Compound; Space group; Case; Method; Remark; Result
Ir2ZrIn; I4/mmm; -; r2SCAN; -; magnetic moment per atom 0.0 Bohr magnetons per atom
Nd2InTe; R-3m; neutral In vacancy; r²SCAN+rVV10; 4f moments left out; net magnetic moment of the vacancy supercell relative to the pristine supercell 0.00 μ_B
NiZnBi; F-43m; -; r2SCAN; -; "theoretical density 9.92 g cm⁻³; ΔE vs. competing phases 153 meV per atom; cohesive energy 2.82 eV/atom; density of states at the Fermi level 0.34 per eV per atom"
Ho5NiBi2; Pnma; -; r²SCAN+rVV10; 4f moments left out; "largest atomic magnetic moment 0.12 μ_B; μ_0M 0.06 T; abs(P(E_F)) 35 %"
tetragonal MnPd5S (manganese palladium sulfide); P4/mmm; -; HSE06; -; theoretical E_g 0.0 eV
NiNb4Se8; P63/mmc; -; r²SCAN+rVV10; -; "theoretical density 6.78 g cm⁻³; ΔE vs. competing phases -13 meV per atom; cohesive energy 5.09 eV/atom; density of states at the Fermi level 0.32 per eV per atom"
Ti8CN2; C2/m; dilute Li solute; r2SCAN; -; "solution energy of Li 1.98 eV; Li solution enthalpy at saturation 1.98 eV; Li solute misfit volume ΔV -2.0 Å^3"
PaOBr3; C2/m; -; r²SCAN+rVV10; -; magnetic moment per atom 0.0 Bohr magnetons per atom
SrBe2As2; I4/mmm; -; r²SCAN+rVV10; -; compression modulus 68 GPa
cubic manganese monogermanide(210); P213; -; r2SCAN; -; surface energy per unit area 1.0 J/m^2
monoclinic CaMn3(P2O7)2; P21/c; -; r²SCAN+U; -; "shear modulus of elasticity 43 GPa; Young's modulus 111 GPa"
Nb48Si15P; P1; (100) surface; r2SCAN; -; surface energy per unit area 2.5 J/m^2
tetragonal Fe3Co4Ge (iron cobalt germanide); P4/nmm; -; r2SCAN; -; "shear modulus of elasticity 111 GPa; Young's modulus 282 GPa"
Mn3GaN; Pm-3m; -; r2SCAN; -; magnetic moment per atom 0.7 Bohr magnetons per atom
orthorhombic ZrNbB2 (zirconium niobium boride); Amm2; (001)-oriented surface; RPBE; -; O adsorption energy (RPBE) -1.884 eV
monoclinic Ba2Bi2O5 (barium bismuth oxide); P21/c; -; r²SCAN, without spin-orbit coupling, at 300 K; -; "electron density-of-states effective mass 0.62 m0; DOS effective mass m_d* for holes 1.74 m0"